Calculated properties

GaOF (P4<sub>1</sub>2<sub>1</sub>2) was studied in G₀W₀@r2SCAN, before the exciton, where its theoretical QP gap E<sub>g</sub> (G₀W₀, no e–h interaction) equals 5.95 eV.